First-principles data

When the reaction OH* + nPrCOOH → C4H7O2* + H2O (nPrCOOH = butanoic acid) on methylated amorphous SiO2 (a model of SiOCH), with 2.8 Si-CH3 and 1.4 OH per nm² (1.45 nm² cell, gas at 10 Pa) is calculated with transition-state theory on r2SCAN+rVV10 (remark: not checked against measurements; one patch of a glass that a learned potential made; the slab may have a lower form), the Arrhenius activation energy of the gaseous product's desorption step, 250 °C is 0.28 eV, the log10(A$_{des}$ / s⁻¹) for the gaseous product at 250 °C is 14.7 and the 250 °C desorption rate constant of the gaseous product, as log10(k/s⁻¹) is 12.0.
When an O atom (bonded to 3 In and 1 Ga; to 2 In and 1 Ga without the defect; 3.27 Å from the defect) at interstitial H (charge -1; as H on metal; nearest metals Ga at 1.5 Å, Zn at 2.7 Å, Ga at 2.8 Å, Ga at 3.0 Å and In at 3.0 Å) in low-density amorphous InGaZnO$_{4}$ (5.24 g/cm³) is calculated with HSE06 on r2SCAN geometries (remark: such values missed their lab check; a learned potential made the glass; usually not the lowest form at this charge), the ¹⁷O QCC (C_Q) is 2.04 MHz.
When the H$_{\mathrm{i}}$–F$_{\mathrm{O}}$ pair in baddeleyite-type HfO$_{2}$ (S = 1/2 center of charge -1 and roughly C1 symmetry, on the O site coordinated by 3 Hf at 2.08 Å on average) is calculated with DD-PBE0 on HSE06 geometries (remark: this charge is never the stable one), the summed spin population Σρ(F) is 0.01 electrons, the summed spin population Σρ(H) is 0.00 electrons, the summed spin population Σρ(Hf) is 0.63 electrons and the summed spin population Σρ(O) is 0.36 electrons.
We ran DD-PBE0 on HSE06 geometries on the F$_{\mathrm{i}}$–Au$_{\mathrm{Si}}$ pair in diamond cubic Si (Fd$\bar{3}$m) (q = -1, S = 1/2, approximate Cs symmetry) (remark: sensitive to the k-mesh) and found that its summed spin population Σρ(Au) is 0.15 electrons, its summed spin population Σρ(F) is 0.01 electrons and its summed spin population Σρ(Si) is 0.83 electrons.
When acetic acid adsorbed on β-Si3N4(0001) with 6.0 OH and 6.0 NH per nm² (1.50 nm² cell) is calculated with r2SCAN+rVV10 (remark: not checked against measurements; the slab has a lower form), the adsorption energy of the intact molecule, negative when bound is -0.83 eV.
We ran rev-vdW-DF2 on CCCCC* → CCCC* + C* on Ru(10$\bar{1}$5) (remark: this method missed its lab check) and found that its energy barrier for the surface reaction from the adsorbed initial state is 1.06 eV.